Computed values

r2SCAN predicts that an O atom (neighbours In at 2.08 Å (which has 5 O), In at 2.11 Å (5 O), In at 2.28 Å (6 O), In at 2.49 Å (6 O)) in amorphous In-Zn oxide (In:Zn = 1:1) (defect-free, quenched sample 1) (remark: not checked against measurements; a learned potential made the glass) has an initial-state O 1s binding-energy shift (relative to its element's mean in the defect-free film) of 0.15 eV.
HSE06 predicts that In_Si in zincblende GeSi in #216 (remark: a further charge may be stable; not checked against measurements) has a highest stable charge of 0.00 e and a lowest stable charge of -1 e.